Computed values

## PbO (lead(II) oxide) in #129
HSE06 results
formation enthalpy: -1.05 eV/atom
experiment: formation enthalpy -219.4 kJ/mol (litharge, 298.15 K)

## B5 Li5 O16 Si3 in #81
HSE06 results
calculated energy band gap: 8.14 eV

## K2Ti2O5·2H2O in #12
r²SCAN+rVV10 results
ρ: 2.73 g/cc
energy above the convex hull of competing phases: 5 meV per atom
cohesion energy: 4.95 eV/atom

## Ca1 Cl4 Hg1 in #13
r²SCAN+rVV10 results
formation enthalpy: -1.79 eV/atom

## Mg1 Na2 Sn1 Te4 in #121
r²SCAN, of the electrons alone, at long wavelengths results
optical birefringence: 0.304
refractive index n: 2.729

## Te4 Y3 in #221
anisotropic Eliashberg theory in PBEsol results
Tc obtained by solving the anisotropic Eliashberg equations: 0.0 K

## B20 NiSi in P213
r2SCAN results
magnetic moment per atom: 0.00 μ_B/atom

## rhombohedral LaNiO3
r2SCAN results
ρ: 7.24 g/cc
energy above the convex hull of competing phases: -74 meV per atom
cohesion energy: 5.91 eV/atom
electronic density of states at the Fermi level N(EF): 0.12 per eV per atom
experiment: density 7.219 g/cm³ (rhombohedral)

## ordered K0.5Na0.5BO2 in #146
r²SCAN, of the electrons alone, at long wavelengths results
refractive index n: 1.531
optical birefringence: 0.103

## C1 Nb1 O4 in #35
r²SCAN+D4 results
calculated energy band gap: 2.78 eV

## D022 NbPd3 in I4/mmm
r2SCAN results
Fermi velocity: 5.12 10⁵ m/s

## Sc2Zr4Ir3Al in P4/mbm
r2SCAN results
magnetic moment per atom: 0.00 μ_B/atom

## ordered Hf0.5Zr0.5O2 in #2
r2SCAN results
remark: without LO-TO splitting
highest-frequency Γ mode without LO–TO splitting: 759 cm^-1

## Be2 I1 P1 in #33
DD-r²SCANH with spin-orbit coupling results
calculated energy band gap: 3.32 eV

## YAl3C3 in P63/mmc
r²SCAN+rVV10, averaged at 300 K results
mean hole effective mass mh*: 0.37 m_e

## pseudo-scheelite cesium perrhenate
r2SCAN results
magnetic moment per atom: 0.00 μ_B/atom

## O6 Pt1 Sr2 Ti1 in #87
r2SCAN results
static εr: 30.9

## CaCO3 (calcium carbonate) in #11
r2SCAN results
magnetic moment per atom: 0.00 μ_B/atom

## Ba1 F8 Sc2 in #12, temperature: 300
Boltzmann equation in PET-OMAD (on a structure that the potential relaxed and DFT didn't) results
mean free path above which phonons carry half of the heat at room temperature (Boltzmann transport, machine-learned potential): 6.1 nm

## P2 S1 in #70, temperature: 300
Boltzmann equation in PET-MAD, on a structure that the potential relaxed and DFT didn't results
relative coherence contribution to the lattice thermal conductivity at room temperature (BTE, machine-learned potential): 7 %
4ph share of the total scattering rate of heat-carrying phonons at room temperature (phonon BTE with an ML potential): 9 %
mean free path above which phonons carry half of the heat at room temperature (Boltzmann transport, machine-learned potential): 11.7 nm

## K1 Sb3 Se8 Sm2 in #62
r²SCAN+rVV10 results
remark: without LO-TO splitting
highest-frequency Γ mode without LO–TO splitting: 224 cm^-1

## Br6 Sr1 Th1 in #51
r²SCAN+rVV10 results
magnetic moment per atom: 0.00 μ_B/atom

## La2C2H in #15
r2SCAN results
ρ: 5.28 g/cc
energy above the convex hull of competing phases: -19 meV per atom
cohesion energy: 5.55 eV/atom
electronic density of states at the Fermi level N(EF): 0.32 per eV per atom

## TlGeI3 in R3m
optB86b-vdW results
magnetic moment per atom: 0.00 μ_B/atom